Vacancy-mediated migration of Pt in IrAl in Pm-3m, No. 221 (on the Al sublattice, in a pair with one Al vacancy) was studied in optB86b-vdW on r²SCAN geometries (remark: not checked against measurements; an upper bound; activation energies built on it missed their lab check), where its migration barrier in all three dimensions equals 2.45 eV and its highest saddle-point energy for solute jumps, relative to the most stable solute–vacancy pair equals 1.22 eV.
Li interstitial migration in TaN in P-6m2, No. 187 was studied in PBEsol on r²SCAN geometries (remark: not checked against measurements), where its migration barrier in all three dimensions equals 5.56 eV and its solution energy at the highest saddle point, relative to bulk Li equals 8.63 eV.
Within optB86b-vdW on r²SCAN geometries, vacancy-mediated migration of Re in Ru2Al3 in I4/mmm, No. 139 (on the Ru sublattice, in a pair with one Ru vacancy) (remark: not checked against measurements; activation energies built on it missed their lab check) is found to have an activation energy for migration within the (001) plane of 2.96 eV, an upper limit on the migration energy for diffusion in all three dimensions of 6.32 eV and a highest saddle-point energy for solute jumps, relative to the most stable solute–vacancy pair of 3.00 eV.
Within RPBE on r²SCAN geometries, Cu migration by the vacancy mechanism in NiSi2 in Fm-3m (on Si's site, paired with a vacancy of Si) (remark: not checked against measurements; activation energies built on it missed their lab check) is found to have a migration barrier in all three dimensions of 1.27 eV and a highest saddle-point energy for solute jumps, relative to the most stable solute–vacancy pair of 1.27 eV.
Within PBEsol, diffusion of the pair of substitutional S and a vacancy on Si sites along the coincidence interface of tetragonal WSi2(110) with Si-terminated 3C-SiC(111) (4:9 heterointerface supercell, azimuthal angle 0.2°, misfit strain of -1.7% and -2.5% accommodated in SiC) (remark: the same calculation in r2SCAN missed its lab check; an idealized interface) is found to have a migration energy along [-111] of 1.82 eV, an in-plane diffusion barrier normal to [-111] of 1.82 eV, a lowest activation energy for migration along the boundary minus that in the bulk of 0.60 eV and a migration barrier in the easiest direction minus the bulk's, plus the segregation energy of -0.55 eV.
Re migration by the vacancy mechanism in NbN in P-6m2 (on Nb's site, paired with a vacancy of Nb) was studied in optB86b-vdW on r²SCAN geometries (remark: not checked against measurements; activation energies built on it missed their lab check), where its migration energy along [001] equals 3.12 eV, its upper limit on the migration energy for diffusion in all three dimensions equals 3.31 eV and its highest saddle-point energy for solute jumps, relative to the most stable solute–vacancy pair equals 1.47 eV.
Within r²SCAN, vacancy-mediated migration of Mn in TiSi in Pnma, No. 62 (on the Ti site, paired with a V_Ti, axes b < c < a) (remark: not checked against measurements; activation energies built on it missed their lab check) is found to have a migration energy along [010] of 3.15 eV, an upper limit on the migration energy for diffusion in all three dimensions of 3.62 eV and a highest saddle-point energy for solute jumps, relative to the most stable solute–vacancy pair of 1.96 eV.
Within PBEsol, diffusion of the pair of substitutional C and a vacancy on Si sites along the (131) twin boundary in C54 TiSi2 (with a the shortest axis and c the longest) (remark: not checked against measurements) is found to have a migration energy along [10-1] of 1.42 eV, an in-plane diffusion barrier normal to [10-1] of 1.63 eV, a lowest activation energy for migration along the boundary minus that in the bulk of 0.19 eV and a migration barrier in the easiest direction minus the bulk's, plus the segregation energy of -1.30 eV.
Within r²SCAN, Ge migration by the interstitial mechanism in Ti2AlC in P63/mmc (remark: not checked against measurements) is found to have an activation energy for migration within the (001) plane of 0.12 eV, an upper limit on the migration energy for diffusion in all three dimensions of 7.62 eV and a solution energy at the highest saddle point, relative to bulk Ge of 0.40 eV.
diffusion of the pair of substitutional S and a vacancy on Ni sites along the Σ7 (321)[-111] symmetric tilt grain boundary in CsCl-type NiAl was studied in r²SCAN (remark: not checked against measurements), where its migration energy along [-111] equals 1.94 eV, its migration energy along [1-45] equals 2.25 eV, its lowest activation energy for migration along the boundary minus that in the bulk equals -0.94 eV and its migration barrier in the easiest direction minus the bulk's, plus the segregation energy equals -2.66 eV.
Vacancy-mediated migration of Ti in Nb2N in P-31m, No. 162 (on the Nb sublattice, in a pair with one Nb vacancy) was studied in r²SCAN (remark: not checked against measurements; activation energies built on it missed their lab check), where its activation energy for migration within the (001) plane equals 3.12 eV, its upper limit on the migration energy for diffusion in all three dimensions equals 3.61 eV and its highest saddle-point energy for solute jumps, relative to the most stable solute–vacancy pair equals 2.76 eV.
Within optB86b-vdW on r²SCAN geometries, Au interstitial migration in NbC in Fm-3m, No. 225 (remark: not checked against measurements) is found to have a migration barrier in all three dimensions of 3.91 eV, a solution energy at the highest saddle point, relative to bulk Au of 12.38 eV, a relative energy of the true interstitial configuration, referenced to the most stable configuration with the atom on a host site of 2.09 eV and an interstitial migration energy Em along a path that never takes a substitutional site of 1.81 eV.
Within RPBE on r²SCAN geometries, vacancy-mediated migration of Zr in VN in P-6m2, No. 187 (substituting for V, as a complex with a vacant V site) (remark: not checked against measurements; a structure wasn't relaxed in its final electronic state; activation energies built on it missed their lab check) is found to have an activation energy for migration within the (001) plane of 2.71 eV, an upper limit on the migration energy for diffusion in all three dimensions of 2.81 eV and a highest saddle-point energy for solute jumps, relative to the most stable solute–vacancy pair of 1.91 eV.
diffusion of the pair of substitutional Co and a vacancy on Si sites in bulk C11b WSi2 was studied in RPBE (remark: not checked against measurements), where its Em equals 0.38 eV.
Ge migration by the interstitial mechanism in Ni2Si in Pnma (axes b < a < c) was studied in optB86b-vdW on r²SCAN geometries (remark: not checked against measurements), where its migration energy along [010] equals 1.00 eV, its migration barrier in all three dimensions equals 1.19 eV, its solution energy at the highest saddle point, relative to bulk Ge equals 5.02 eV, its relative energy of the true interstitial configuration, referenced to the most stable configuration with the atom on a host site equals 0.42 eV and its interstitial migration energy Em along a path that never takes a substitutional site equals 0.58 eV.
Within r²SCAN, vacancy-mediated migration of Sc in Ru in P6_3/mmc, No. 194 (on the Ru sublattice, in a pair with one Ru vacancy) (remark: not checked against measurements) is found to have a migration barrier in all three dimensions of 2.25 eV, a highest saddle-point energy for solute jumps, relative to the most stable solute–vacancy pair of 0.37 eV and an impurity–vacancy binding energy (positive if attractive) of 0.37 eV.
Within optB86b-vdW on r²SCAN geometries, Cd migration by the vacancy mechanism in IrSi in Pnma (on Si's site, paired with a vacancy of Si, axes b < a < c) (remark: not checked against measurements; an upper bound; activation energies built on it missed their lab check) is found to have a migration energy along [010] of 1.39 eV, an upper bound on the migration barrier within the (001) plane of 2.04 eV, an upper limit on the migration energy for diffusion in all three dimensions of 2.25 eV and a highest saddle-point energy for solute jumps, relative to the most stable solute–vacancy pair of 0.40 eV.
Within RPBE on r²SCAN geometries, Zr migration by the vacancy mechanism in MoP in P-6m2 (on Mo's site, paired with a vacancy of Mo) (remark: not checked against measurements; a structure wasn't relaxed in its final electronic state; activation energies built on it missed their lab check) is found to have an activation energy for migration within the (001) plane of 3.85 eV, an upper limit on the migration energy for diffusion in all three dimensions of 5.08 eV and a highest saddle-point energy for solute jumps, relative to the most stable solute–vacancy pair of 2.87 eV.
diffusion of the pair of substitutional Mo and a vacancy on Al sites in bulk L12 Al3Sc was studied in r²SCAN (remark: not checked against measurements), where its Em equals 2.04 eV.
Within optB86b-vdW on r²SCAN geometries, Sn interstitial migration in Ta2C in P-3m1, No. 164 (remark: not checked against measurements) is found to have an activation energy for migration within the (001) plane of 3.04 eV, an upper limit on the migration energy for diffusion in all three dimensions of 3.99 eV and a solution energy at the highest saddle point, relative to bulk Sn of 11.39 eV.
Vacancy-mediated migration of K in IrO2 in P4_2/mnm, No. 136 (on the Ir sublattice, in a pair with one Ir vacancy) was studied in r²SCAN (remark: not checked against measurements; a structure wasn't relaxed in its final electronic state; an upper bound; activation energies built on it missed their lab check), where its migration barrier in all three dimensions equals 4.93 eV and its highest saddle-point energy for solute jumps, relative to the most stable solute–vacancy pair equals 2.05 eV.
Within r²SCAN, Ru migration by the interstitial mechanism in anatase TiO2 in I41/amd (path: the lowest for long-range travel, charge +2) (remark: not checked against measurements) is found to have a migration energy of 1.59 eV, a pressure derivative of the migration barrier, dE_m/dP of 0.3 Å³, a ∂Em/∂ε_biax in the (001) plane, tensile strain positive of -41 meV/%, a lowest (signed) strain coefficient of the migration energy among orientations, under uniaxial tension along [100] of -76 meV/% and a maximum strain derivative of the migration barrier over orientations, uniaxial stress along [100] (tensile strain positive) of 42 meV/%.
Vacancy-mediated migration of Sc in WC in P-6m2, No. 187 (on the W sublattice, in a pair with one W vacancy) was studied in r²SCAN (remark: not checked against measurements; activation energies built on it missed their lab check), where its activation energy for migration within the (001) plane equals 3.86 eV, its upper limit on the migration energy for diffusion in all three dimensions equals 4.03 eV and its highest saddle-point energy for solute jumps, relative to the most stable solute–vacancy pair equals 1.41 eV.
Within RPBE on r²SCAN geometries, Al vacancy diffusion in RhAl in Pm-3m, No. 221 (diffusion of the material's own atoms) (remark: not checked against measurements; activation energies built on it missed their lab check) is found to have a migration barrier in all three dimensions of 1.92 eV.
Within PBEsol, (101) twin-boundary diffusion of interstitial B in MnP-type NiSi (remark: not checked against measurements; a path might leave an antisite behind) is found to have a migration energy along [010] of 1.58 eV, a migration energy along [-101] of 1.57 eV, a lowest activation energy for migration along the boundary minus that in the bulk of 0.57 eV and a migration barrier in the easiest direction minus the bulk's, plus the segregation energy of -1.56 eV.
Vacancy-mediated migration of Zn in MoC in P-6m2, No. 187 (on the C sublattice, in a pair with one C vacancy) was studied in PBEsol on r²SCAN geometries (remark: not checked against measurements; activation energies built on it missed their lab check), where its activation energy for migration within the (001) plane equals 2.01 eV, its upper limit on the migration energy for diffusion in all three dimensions equals 5.07 eV and its highest saddle-point energy for solute jumps, relative to the most stable solute–vacancy pair equals 1.02 eV.
In interstitial migration in Ti2CN in I4_1/amd, No. 141 (alloy with ordered site occupancies) was studied in r²SCAN (remark: not checked against measurements), where its migration energy along [100] equals 1.79 eV, its activation energy for migration within the (001) plane equals 1.98 eV, its migration barrier in all three dimensions equals 2.18 eV, its solution energy at the highest saddle point, relative to bulk In equals 14.63 eV, its relative energy of the true interstitial configuration, referenced to the most stable configuration with the atom on a host site equals 1.18 eV and its interstitial migration energy Em along a path that never takes a substitutional site equals 0.60 eV.
Within RPBE on r²SCAN geometries, vacancy-mediated migration of Ge in Mo2C in Pbcn, No. 60 (Mo-site substitution plus Mo vacancy, a < c < b cell convention) (remark: not checked against measurements; activation energies built on it missed their lab check) is found to have a migration energy along [001] of 3.39 eV, an upper bound on the migration barrier within the (010) plane of 3.44 eV, an upper limit on the migration energy for diffusion in all three dimensions of 3.49 eV and a highest saddle-point energy for solute jumps, relative to the most stable solute–vacancy pair of 3.39 eV.
diffusion of the B interstitial or interstitialcy in bulk diamond-cubic Si (charge +1) was studied in DD-PBE0 (remark: not checked against measurements; no finite-size charge correction), where its Em equals 0.82 eV.
diffusion of the pair of substitutional P and a vacancy on Si sites along the (114)[1-10] symmetric tilt grain boundary in C11b MoSi2 was studied in PBEsol (remark: not checked against measurements), where its migration energy along [1-10] equals 1.74 eV, its migration energy along [22-1] equals 2.77 eV, its lowest activation energy for migration along the boundary minus that in the bulk equals 0.91 eV and its migration barrier in the easiest direction minus the bulk's, plus the segregation energy equals -1.18 eV.
Within PBEsol on r²SCAN geometries, vacancy-mediated migration of Ru in OsAl in Pm-3m, No. 221 (on the Al sublattice, in a pair with one Al vacancy) (remark: not checked against measurements; an upper bound; activation energies built on it missed their lab check) is found to have a migration barrier in all three dimensions of 4.63 eV and a highest saddle-point energy for solute jumps, relative to the most stable solute–vacancy pair of 2.13 eV.
Within RPBE on r²SCAN geometries, vacancy-mediated migration of Ca in Mo in Im-3m, No. 229 (on the Mo sublattice, in a pair with one Mo vacancy) (remark: not checked against measurements) is found to have a migration barrier in all three dimensions of 1.49 eV, a highest saddle-point energy for solute jumps, relative to the most stable solute–vacancy pair of 0.24 eV and an impurity–vacancy binding energy (positive if attractive) of 0.59 eV.